First-principles data

Q: What does HSE06@PBE give for a sheet of tin platinum selenide SnPtSe₄?
A: The valence band maximum below the vacuum level is 5.9 eV.

Task: estimate the DFT-PBEsol result for a sheet of zinc sulfide ZnS.
Answer: valence band maximum below the vacuum level 6.1 eV